DFT results

MoPdGe (P4/nmm) by GGA-PBEsol → E_f -0.14 eV atom⁻¹
Ti4S3Se5 (P3m1, No. 156) by r²SCAN (remark: doubtful: it includes the strain energy of another functional's geometry) → E_f -1.38 eV atom⁻¹
MgZnO2 (P3m1, No. 156), P3m1 configuration, 17% heteroatomic pairs by PBEsol+D3 → E_f -2.16 eV atom⁻¹
Ge2Bi2Se2Te3 (Cm, No. 8) by GGA-PBE (remark: doubtful: it includes the strain energy of another functional's geometry) → E_f -0.15 eV atom⁻¹
CuSe (P63mc) by DFT-LDA (remark: doubtful: it includes the strain energy of another functional's geometry) → E_f -0.08 eV atom⁻¹; vs measured: CuSe (P63/mmc): formation enthalpy -39.5 kJ/mol (298 K)
rock-salt TiN (Fm-3m) by GGA-PBE → E_f -1.74 eV atom⁻¹; vs measured: formation enthalpy -334 kJ/mol
La6CdInC2 (P4/mmm, No. 123) by GGA-PBEsol → E_f -0.23 eV atom⁻¹
Al4As3Sb (Amm2, No. 38) by GGA-PBEsol → E_f -0.32 eV atom⁻¹
InBN2 (P-6m2, No. 187) by DFT-LDA (remark: doubtful: it includes the strain energy of another functional's geometry) → E_f 0.90 eV atom⁻¹
indium monosulfide (Fm-3m, No. 225) by GGA-PBEsol → E_f -0.46 eV atom⁻¹; vs measured: InS (Pnnm): formation enthalpy -33.6 kcal/mol (298 K, combustion calorimetry)
BaSr4 (R-3m, No. 166) by GGA-PBEsol → E_f 0.01 eV atom⁻¹
LaIr2 (Fd-3m) by GGA-PBEsol → E_f -0.70 eV atom⁻¹
chalcopyrite AGS by PBE+D3(BJ) (remark: doubtful: it includes the strain energy of another functional's geometry) → E_f -0.57 eV atom⁻¹; vs measured: formation enthalpy -302.8 kJ/mol (298 K, EMF)
BiBa2NbO6 (P4/mmm, No. 123) by MS2 (remark: doubtful: it includes the strain energy of another functional's geometry) → E_f -2.51 eV atom⁻¹
GaAl4As5 (Cm, No. 8) by GGA-PBEsol → E_f -0.41 eV atom⁻¹
Hg6PSb (P-6m2, No. 187) by DFT-LDA (remark: doubtful: it relaxed to a cell whose proportions differ from the given one's by over 8%) → E_f 0.25 eV atom⁻¹